Simulation summary

- α-aluminum(III) oxide (R-3c), aluminum-site cobalt, uncharged defects, mean over crystal directions: r²SCAN + T-matrix and Boltzmann transport (remark: this method missed its lab check) lattice thermal conductivity at 300 K (1e17 defects/cm³) 39.5 W/(m K), lattice thermal conductivity at 300 K (1e18 defects/cm³) 39.5 W/(m K), lattice thermal conductivity at 300 K (1e19 defects/cm³) 39.2 W/(m K), lattice thermal conductivity at 300 K (1e20 defects/cm³) 36.7 W/(m K), lattice thermal conductivity at 300 K (1e21 defects/cm³) 26.2 W/(m K)
- wurtzite GaN (P63mc), Al on Ga's site, neutral, 1e20 defects/cm³: r²SCAN + T-matrix and Boltzmann transport (remark: this method missed its lab check) lattice thermal conductivity at 300 K (perpendicular to c) 175 W/(m K), lattice thermal conductivity at 300 K (along c) 170 W/(m K)
- 4H-carborundum, silicon-site iridium, 4H phase, 1×10²⁰ cm⁻³ defects on Si h sites, charge state +1, without free-carrier scattering, orientationally averaged: r²SCAN + T-matrix and Boltzmann transport (remark: this method missed its lab check on dopants that give free carriers) lattice thermal conductivity at 300 K (with only the defect's mass change) 138 W/(m K)
- zinc-blende GaAs (F-43m), Bi on Ga's site, neutral: HSE06 (partly with r²SCAN force constants) + T-matrix and Boltzmann transport (remark: the same calculation in r2SCAN missed its lab check; from a small supercell, whose images affect the defect strongly) lattice thermal conductivity at 300 K (1e17 defects/cm³) 45.9 W/(m K), lattice thermal conductivity at 300 K (1e18 defects/cm³) 43.8 W/(m K), lattice thermal conductivity at 300 K (1e19 defects/cm³) 35.5 W/(m K), lattice thermal conductivity at 300 K (1e20 defects/cm³) 19.7 W/(m K), lattice thermal conductivity at 300 K (1e21 defects/cm³) 6.90 W/(m K)
- wurtzite beryllium monoxide, oxygen-site arsenic, charge state -1, free-carrier scattering neglected, defect concentration 1 × 10²⁰ cm⁻³: PBEsol (partly with r²SCAN force constants) + T-matrix and Boltzmann transport (remark: the same calculation in r2SCAN missed its lab check on dopants that give free carriers; the defect's scattering is probably a little low; the change in the bonds probably reaches beyond the atoms calculated) lattice thermal conductivity at 300 K (perpendicular to c) 136 W/(m K), lattice thermal conductivity at 300 K (along c) 149 W/(m K)
- IGZO (R3m), oxygen monovacancy (V_O), orientationally averaged, ordered configuration, Ga1Zn3-coordinated O site, defect charge +2, scattering by free carriers not included: r²SCAN + T-matrix and Boltzmann transport (remark: this method missed its lab check on dopants that give free carriers; the defect's scattering is probably a little low; the real, disordered material conducts heat much less well; a lower structure may have been missed; this charge state may not be the stable one) lattice thermal conductivity at 300 K (1e17 defects/cm³) 24.7 W/(m K), lattice thermal conductivity at 300 K (1e18 defects/cm³) 24.6 W/(m K), lattice thermal conductivity at 300 K (1e19 defects/cm³) 23.5 W/(m K), lattice thermal conductivity at 300 K (1e20 defects/cm³) 18.4 W/(m K), lattice thermal conductivity at 300 K (1e21 defects/cm³) 9.96 W/(m K)
- C (Fd-3m), Te on C's site, charge +2, no free-carrier scattering: HSE06 (partly with r²SCAN force constants) + T-matrix and Boltzmann transport (remark: the same calculation in r2SCAN missed its lab check on dopants that give free carriers; rough, as it's largely extrapolated to long waves; from a small supercell, whose images affect the defect strongly) lattice thermal conductivity at 300 K (1e21 defects/cm³) 120 W/(m K)
- wurtzite aluminium nitride, nitrogen-site hydrogen, q = 0, H displaced into an interstitial–vacancy-like geometry, n_def = 1 × 10²⁰ cm⁻³, isotropic average: r²SCAN + T-matrix and Boltzmann transport (remark: this method missed its lab check) lattice thermal conductivity at 300 K (with only the defect's mass change) 325 W/(m K), lattice thermal conductivity at 300 K (with only the defect's force-constant change) 134 W/(m K)
- diamond-cubic Ge (Fd-3m), Mg on Ge's site, charge -2, no free-carrier scattering: r²SCAN + T-matrix and Boltzmann transport (remark: this method missed its lab check on dopants that give free carriers) lattice thermal conductivity at 300 K (1e17 defects/cm³) 60.3 W/(m K), lattice thermal conductivity at 300 K (1e18 defects/cm³) 59.5 W/(m K), lattice thermal conductivity at 300 K (1e19 defects/cm³) 53.7 W/(m K), lattice thermal conductivity at 300 K (1e20 defects/cm³) 35.7 W/(m K), lattice thermal conductivity at 300 K (1e21 defects/cm³) 14.8 W/(m K)
- wurtzite zinc monoxide (P6_3mc), zinc-site magnesium, neutral defects, 1 × 10²⁰ cm⁻³, directionally averaged: PBEsol (partly with r²SCAN force constants) + T-matrix and Boltzmann transport (remark: the same calculation in r2SCAN missed its lab check) lattice thermal conductivity at 300 K (free paths limited by boundaries to 20 nm) 9.61 W/(m K), lattice thermal conductivity at 300 K (free paths limited by boundaries to 100 nm) 18.6 W/(m K), lattice thermal conductivity at 300 K (free paths limited by boundaries to 1000 nm) 31.1 W/(m K)
- zinc-blende GeSi (F-43m), Hf on Ge's site, ordered model, neutral, Hf relaxed off the site, 1e20 defects/cm³: HSE06 (partly with r²SCAN force constants) + T-matrix and Boltzmann transport (remark: the same calculation in r2SCAN missed its lab check; from a small supercell, whose images affect the defect strongly; the real, disordered material conducts heat much less well) lattice thermal conductivity at 300 K (free paths limited by boundaries to 20 nm) 6.88 W/(m K), lattice thermal conductivity at 300 K (free paths limited by boundaries to 100 nm) 12.0 W/(m K), lattice thermal conductivity at 300 K (free paths limited by boundaries to 1000 nm) 17.3 W/(m K)
- zinc-blende AlP (F-43m), Na on Al's site, charge -2, no free-carrier scattering, 1e20 defects/cm³: HSE06 (partly with r²SCAN force constants) + T-matrix and Boltzmann transport (remark: the same calculation in r2SCAN missed its lab check on dopants that give free carriers; the defect's scattering is probably a little low) lattice thermal conductivity at 300 K (with only the defect's force-constant change) 44.9 W/(m K)
- diamond cubic elemental silicon, erbium substitutional, q = -1, Er relaxed off-site, no electron–phonon scattering: PBEsol (partly with r²SCAN force constants) + T-matrix and Boltzmann transport (remark: the same calculation in r2SCAN missed its lab check on dopants that give free carriers; rough, as it's largely extrapolated to long waves; from a small supercell, whose images affect the defect strongly; rough, as it relaxed to another structure than r2SCAN's; that move may be an artifact of one k-point; rough, as its distortion may be an artifact of one k-point) lattice thermal conductivity at 300 K (1e21 defects/cm³) 8.83 W/(m K)
- zinc-blende AlAs (F-43m), Sn on Al's site, charge +1, no free-carrier scattering, 1e20 defects/cm³: r²SCAN + T-matrix and Boltzmann transport (remark: this method missed its lab check on dopants that give free carriers) lattice thermal conductivity at 300 K (with only the defect's mass change) 41.7 W/(m K)
- B3 aluminium antimonide, antimony-site tellurium, charge state +1, free-carrier scattering neglected, defect concentration 1 × 10²⁰ cm⁻³: PBEsol (partly with r²SCAN force constants) + T-matrix and Boltzmann transport (remark: the same calculation in r2SCAN missed its lab check on dopants that give free carriers; the defect's scattering is probably a little low) lattice thermal conductivity at 300 K (with only the defect's force-constant change) 37.6 W/(m K)
- magnesium monoxide (Fm-3m), magnesium-site silver, charge state -1, free-carrier scattering neglected, defect concentration 1 × 10²⁰ cm⁻³: r²SCAN + T-matrix and Boltzmann transport (remark: this method missed its lab check on dopants that give free carriers; the defect's scattering is probably a little low) lattice thermal conductivity at 300 K (with only the defect's force-constant change) 42.2 W/(m K)